Simulation summary

Within r2SCAN+U, Ba2F6Mn [I4/mmm] is found to have an unsigned quadrupole coupling constant (QCC) of Mn of 24.5 MHz and a frequency of the uppermost Mn NQR line of 7.36 MHz.

GaRuSrZn2 [P4/mmm] was studied in r2SCAN, where its unsigned quadrupole coupling constant (QCC) of Zn equals 34.8 MHz, its frequency of the uppermost Zn NQR line equals 10.4 MHz, its Ga-site Vzz equals -18.0 ×10²¹ V/m², its EFG asymmetry parameter η at the Ga site equals 0.00, its unsigned quadrupole coupling constant (QCC) of Ga equals 74.3 MHz and its frequency of the uppermost Ga NQR line equals 37.2 MHz.

CdN3O6Tl [R3] was studied in r2SCAN, where its unsigned quadrupole coupling constant (QCC) of N equals 5.35 MHz and its frequency of the uppermost N NQR line equals 4.40 MHz.

Within r2SCAN+rVV10, Cs2CoVSe4 [Fddd] is found to have an unsigned quadrupole coupling constant (QCC) of Co of 74.1 MHz, a frequency of the uppermost Co NQR line of 15.7 MHz, a V-site Vzz of -2.59 ×10²¹ V/m², an EFG asymmetry parameter η at the V site of 0.41, an unsigned quadrupole coupling constant (QCC) of V of 3.25 MHz and a frequency of the uppermost V NQR line of 0.685 MHz.

CuF6NiZn [P4_2nm] was studied in r2SCAN+U, where its unsigned quadrupole coupling constant (QCC) of Zn equals 9.62 MHz, its frequency of the uppermost Zn NQR line equals 2.61 MHz, its Ni-site Vzz equals -3.91 ×10²¹ V/m², its EFG asymmetry parameter η at the Ni site equals 0.02, its unsigned quadrupole coupling constant (QCC) of Ni equals 15.3 MHz and its frequency of the uppermost Ni NQR line equals 7.65 MHz.

Within r2SCAN, Co6Ge6Zr [P6/mmm] is found to have an unsigned quadrupole coupling constant (QCC) of Co of 10.9 MHz and a frequency of the uppermost Co NQR line of 2.14 MHz.

O7PSr2V [Cm] was studied in r2SCAN, where its unsigned quadrupole coupling constant (QCC) of V equals 4.14 MHz, its frequency of the uppermost V NQR line equals 0.886 MHz, its P-site Vzz equals 4.85 ×10²¹ V/m² and its EFG asymmetry parameter η at the P site equals 0.12.

Within r2SCAN, GeHNa [P2_1/m] is found to have an unsigned quadrupole coupling constant (QCC) of Ge of 42.5 MHz, a frequency of the uppermost Ge NQR line of 6.88 MHz, a H-site Vzz of 0.95 ×10²¹ V/m², an EFG asymmetry parameter η at the H site of 0.12, an unsigned quadrupole coupling constant (QCC) of H of 0.066 MHz and a frequency of the uppermost H NQR line of 0.051 MHz.

Within r2SCAN, Cs2O12Te3Zr [R-3m] is found to have an unsigned quadrupole coupling constant (QCC) of Zr of 27.4 MHz, a frequency of the uppermost Zr NQR line of 8.21 MHz, a Te-site Vzz of -18.3 ×10²¹ V/m² and an EFG asymmetry parameter η at the Te site of 0.30.

CoGe [P6_3/mmc] was studied in r2SCAN, where its unsigned quadrupole coupling constant (QCC) of Ge equals 17.3 MHz and its frequency of the uppermost Ge NQR line equals 2.89 MHz.

AtO8RbS2 [C2/m] was studied in r2SCAN, where its unsigned quadrupole coupling constant (QCC) of S equals 9.10 MHz, its frequency of the uppermost S NQR line equals 4.69 MHz, its At-site Vzz equals -489 ×10²¹ V/m² and its EFG asymmetry parameter η at the At site equals 0.06.

Within r2SCAN, MgPt9Sc2 [P4/mmm] is found to have an unsigned quadrupole coupling constant (QCC) of Mg of 0.239 MHz and a frequency of the uppermost Mg NQR line of 0.072 MHz.

Within r2SCAN+U, F8Mg2SrV [Cmmm] is found to have an unsigned quadrupole coupling constant (QCC) of Mg of 7.10 MHz, a frequency of the uppermost Mg NQR line of 1.94 MHz, a V-site Vzz of -1.39 ×10²¹ V/m², an EFG asymmetry parameter η at the V site of 0.66, an unsigned quadrupole coupling constant (QCC) of V of 1.74 MHz and a frequency of the uppermost V NQR line of 0.356 MHz.

Rb2PtI2Cl4 [I4/mmm] was studied in r2SCAN+rVV10, where its unsigned quadrupole coupling constant (QCC) of I equals 1396 MHz, its frequency of the uppermost I NQR line equals 419 MHz, its Cl-site Vzz equals 25.8 ×10²¹ V/m², its EFG asymmetry parameter η at the Cl site equals 0.10, its unsigned quadrupole coupling constant (QCC) of Cl equals 50.9 MHz and its frequency of the uppermost Cl NQR line equals 25.5 MHz.

Within r2SCAN, Ba5Ta2O9Cl2 [P63/mmc] is found to have an unsigned quadrupole coupling constant (QCC) of Cl of 0.877 MHz and a frequency of the uppermost Cl NQR line of 0.439 MHz.

Ca2Pd2Zn [C2/c] was studied in r2SCAN, where its unsigned quadrupole coupling constant (QCC) of Pd equals 202 MHz, its frequency of the uppermost Pd NQR line equals 56.3 MHz, its Zn-site Vzz equals -5.83 ×10²¹ V/m², its EFG asymmetry parameter η at the Zn site equals 0.29, its unsigned quadrupole coupling constant (QCC) of Zn equals 17.2 MHz and its frequency of the uppermost Zn NQR line equals 5.07 MHz.